Calculated properties

[r²SCAN+rVV10] interstitial C at the coincidence interface of C54 TiSi2(001) with two sheets of graphene, one solute atom per 0.59 nm², matched at 1:4 surface cells, rotated by 0.1°, graphene strained by -2.8% and -3.4%, with a the shortest axis and c the longest (remark: not checked against measurements; an idealized interface, with no sites tried inside the graphene; may not be fully relaxed): free-surface segregation energy from an interstitial site in bulk TiSi2 (negative if bound) (solute on the graphene fracture surface) = 4.49 eV
[ωB97M-V//ωB97X-D3(BJ)] the gas-phase abstraction Ru(PhEt)(chd) + H → Ru(cyclo[C(CH2CH2)CHCHCHCHCH])(chd) + H2, PhEt: ethylbenzene, chd: 1,3-cyclohexadiene: Eckart tunnelling factor κ at 100 °C for the highest TS = 3.6, Eckart tunnelling factor κ at 200 °C for the highest TS = 2.2, Eckart tunnelling factor κ at 300 °C for the highest TS = 1.7, Eckart tunnelling factor κ at 400 °C for the highest TS = 1.5
[HSE06-D3(BJ)//r²SCAN+rVV10] silylated alpha-cristobalite SiO2 (101) surface, 2.4 O-SiMe3 and 2.4 OH per square nanometer, etch step (*O)Si(CH3)3 + COF2(g) → (*O)SiF(CH3)2 + CH3(COF)(g) (COF2 replacing CH3), simulation cell with a 1.63 nm² cross-section parallel to the surface (remark: not checked against measurements): initial-state adsorption energy E_ads (negative values indicate binding) = -0.26 eV, energy of reaction between the separated reactants and the separated products = -1.84 eV, reaction energy from the separated reactants to the separated products, at the best site found = -2.14 eV, reaction energy before product desorption, relative to the separated reactants = -2.44 eV
[CCSD(T)//ωB97X-D3(BJ)] removal of one chlorine atom from an isolated NiHCl molecule to leave NiH (remark: not checked against measurements): BDE at 0 K = 3.38 eV
[ωB97M-V//ωB97X-D3(BJ)] gaseous Mn(CO)2, name: dicarbonylmanganese (remark: a ground state's spin is unsure; spin-contaminated): anion relaxation energy (E_relaxed − E_neutral geometry) = -0.13 eV
[RPBE//r²SCAN+rVV10] Si(111), with one H on each top Si atom, etch step (*Si)GeBr3 + HF(g) + H2O(g) → *SiH + GeBr3F(g) + H2O(g) (HF breaking the last Ge-Si back bond, with H2O as the proton's relay), 1.15 nm² cell (remark: not checked against measurements): energy of co-adsorption of both molecules prior to reaction (exothermic negative) = -0.31 eV, net energy change from isolated reactants to isolated products = -0.35 eV, energy of the adsorbed products relative to the separated reactants = -0.16 eV, energy cost of releasing both volatile products from the surface into the gas phase = -0.19 eV
[CCSD(T)//ωB97X-D3(BJ)] gaseous CrO2I2, name: diiododioxochromium (remark: not checked against measurements; a large triples correction; spin-contaminated): adiabatic IP (cation undergoes rearrangement) = 10.05 eV, AEA = 3.65 eV
[HSE06 ΔSCF on r²SCAN+rVV10 geometries] clean a-InGaZnO4 slab, surface Zn atom (bonded to 3 O, and to O of the adsorbate; 1.6 Å below the adsorbate-free surface's top heavy atom) beside intact adsorbed CoCp(CO)2, adsorption density 0.86 nm⁻² (remark: its lab check passed, but had no case like this; one small patch, and a learned potential made the glass; its calibration, in a metal, may not carry over; a bond of the surface opens): EB(Zn 2p3/2) (adsorbate-free surface E_vac = 0, calibrated to one experimental line) = 1027.51 eV
[r2SCAN meta-GGA] NTa (P-6m2), WC-type, uniaxial tension along [10-11], other stress components relaxed: ΔV/V0 at 12.5% tensile strain = 7.0 %, ΔV/V0 at 13.8% tensile strain = 7.5 %, ΔV/V0 at 15% tensile strain = 7.9 %
[r2SCAN meta-GGA] ZrO2:(Ga,Ta) in the polar Pca2₁ phase, on 6.25% and 6.25% of cation sites respectively, fully relaxed, one Zr28Ga2Ta2O64 SQS, uniform switching through the tetragonal P4_2/nmc structure (remark: the same calculation in r2SCAN+rVV10 missed its lab check; real films switch at far lower fields): theoretical intrinsic coercivity from the steepest slope of the polarization-reversal path, forward = 5.5 MV/cm, homogeneous-switching coercive field from the path's steepest slope, backward = 6.6 MV/cm
[transition-state theory on optB88-vdW//r²SCAN+rVV10] amorphous Al2O3 with 7.2 OH per nm², reaction EtI → I* + C2H5* (EtI = iodoethane), 1.11 nm² cell, gas at 10 Pa (remark: r2SCAN+rVV10 missed its lab check on sticking probabilities; one patch of a glass that a learned potential made; other bonds change too; the product can fall back, so it assumes a further step that takes 1 s; the slab has a lower form; with estimated vibrations): log10 of the net turnover frequency in s⁻¹ at 150 °C, neglecting competing reactions = -11.0, log10 of the net turnover frequency in s⁻¹ at 250 °C, neglecting competing reactions = -11.5, log10 of the net turnover frequency in s⁻¹ at 350 °C, neglecting competing reactions = -11.9, log10 of the net turnover frequency in s⁻¹ at 450 °C, neglecting competing reactions = -12.1
[r²SCAN+rVV10] single adatom of Co on Mo(110) with one quarter of its top-layer sites taken by Sn (remark: the added element's arrangement is assumed): minimum adatom–Mo distance at the TS of the lowest-barrier hop = 2.33 Å, height above the topmost atom of the clean surface at the saddle point of the lowest-barrier hop = 1.62 Å, Bader charge at the transition state of the lowest-barrier hop = -0.01 e, size of the adatom's Hirshfeld spin moment at the activated state of the easiest hop = 2.07 μ_B
[optB88-vdW//rev-vdW-DF2] SiClF3* ⟶ SiClF2* + F* dissociation on the mixed Ru/Si-terminated (110) facet of RuSi (CsCl type) (remark: the same calculation in rev-vdW-DF2 missed its lab check; the saddle is mainly another motion than the bond's breaking): activation barrier relative to the adsorbed reactant = 0.89 eV, Ea,app (from the gas-phase reactant) = 0.54 eV
[LDA on r²SCAN geometries] GaRu (Pm-3m), γ-line for a rigid shift of 1/2[11-1] on the (112) plane (remark: not checked against measurements): γ_usf with in-plane atomic positions held fixed and relaxation along the plane normal = 949 mJ/m², γ-surface energy at the full slip vector, atoms relaxed only perpendicular to the slip plane = 949 mJ/m²
[r²SCAN+rVV10] adsorbed Ir monomer on compressively strained Cu(111) (3%, biaxial): minimum adatom–Cu distance at the TS of the lowest-barrier hop = 2.32 Å, height above the topmost atom of the clean surface at the saddle point of the lowest-barrier hop = 1.80 Å, Bader charge at the transition state of the lowest-barrier hop = -0.39 e, size of the adatom's Hirshfeld spin moment at the activated state of the easiest hop = 0.87 μ_B
[rev-vdW-DF2] AlPd5 (Pnma): minimum Al-Al distance = 3.243 Å, shortest Al-Pd interatomic distance = 2.551 Å, minimum Pd-Pd distance = 2.696 Å
[r²SCAN with HSE06 band edges] paratellurite (O2Te), arsenic-for-oxygen substitution (remark: the host's gap may be too narrow; this method missed its lab check): (+3/+1) level relative to the valence band maximum = 2.17 eV, (+3/+1) level's depth below the conduction band minimum = 2.00 eV, (+1/-1) level relative to the valence band maximum = 2.29 eV, (+1/-1) level's depth below the conduction band minimum = 1.88 eV
[PBE0-D3(BJ)/SMD//B3LYP-D4 with 12 explicit outer waters] the aqueous equilibrium [V(H2O)6]³⁺ + NH3 ⇌ [V(NH3)(H2O)5]³⁺ + H2O (remark: the same calculation in ωB97M-V/SMD missed its lab check; the method's mean absolute error on like measurements is 2.2 log units): log₁₀ K_bind (25 °C) = 2.7
[transition-state theory on r²SCAN+rVV10 (no better than guessing on published processes)] bare Ru(0001) versus amorphous HfO2 with 6.7 OH per nm², initial uptake of tricarbonyl(trimethylenemethane)ruthenium after the inhibitor bis(dimethylamino)dimethylsilane (100 Pa; a layer with a one-molecule gap in each cell wherever it stays), precursor at 10 Pa (remark: this method missed its lab check on sticking probabilities; first steps on ideal surfaces, not a film's selectivity; one patch of a glass that a learned potential made; this approach missed its lab check on selectivity; uptake on HfO2 is rough; uptake on Ru(0001) may be too high): log10 uptake rate on Ru(0001) minus log10 uptake rate on HfO2 at 150 °C = 14.3, log10 uptake rate on Ru(0001) minus log10 uptake rate on HfO2 at 250 °C = 12.4, log10 uptake rate on Ru(0001) minus log10 uptake rate on HfO2 at 350 °C = 11.0
[r²SCAN+rVV10] amorphous HfO2 surface with an OH density of 6.7 nm⁻², full inhibitor layer of 1,3-dimethylimidazol-2-ylidene (bound by IMe + H* → C5H9N2*), 1.19 nm² supercell, coverage of 0.8 molecules/nm² (remark: one more molecule would fit; one patch of a glass that a learned potential made): fraction of the surface shadowed by the molecules' van der Waals spheres = 0.33, diameter of the widest gap between adsorbed molecules = 7.9 Å, average elevation of the molecules' outermost atoms above the surface = 2.0 Å
[RPBE//rev-vdW-DF2] CCHO* + O* -> CCO* + OH* on Ir (211) (remark: not checked against measurements): energy change of the surface reaction, each species adsorbed on its own = -0.08 eV
[ωB97M(2)//PBE0-D3(BJ)] gas-phase reaction RhCp(chd) + NH3 → Rh(NH2)(chd) + CpH, chd: 1,3-cyclohexadiene (remark: not checked against measurements): enthalpy of reaction at 298 K = 222.9 kJ mol⁻¹
[RPBE//r²SCAN+rVV10] F-terminated β-Ga2O3(010) (11.6 F/nm²), reaction Ga* + 3 F* + PMe3(g) → Ga vacancy + GaF3(PMe3)(g) at a top Ga atom (originally bonded to 3 F and 2 O), simulation cell with a 1.37 nm² cross-section parallel to the surface (remark: not checked against measurements; the surface is metastable, as it has a lower form): total reaction energy per atom removed = 0.82 eV
[r2SCAN meta-GGA] interstitial fluorine in amorphous indium gallium oxide (In:Ga = 2:1), EF = E_CBM, μ = ½E(F2) (remark: a learned potential made the glass; not checked against measurements): σ(E_f) over sites, q = -1 = 0.25 eV